formula  space group  system  method  result
monoclinic La3Au2Si4  C2/m, monoclinic  -  PBEsol  bulk modulus 98 GPa
tetragonal Co3Ag2Cu2  I4mm, tetragonal  (100) face, 5.3 Å film  MACE-MPA-0 (machine-learned potential)  surface energy γ 1.32 J m-2